Computed values

compound & space group & theory & largest atomic moment [μB] & magnetisation [T] & size of the spin polarisation at Fermi level [%] & lead of parallel spins over the best other order [meV per magnetic atom] \\
\hline
Mn₃CoSb₅ & C222₁ & r²SCAN+rVV10 & 3.78 & 0.71 & 24 & 8 \\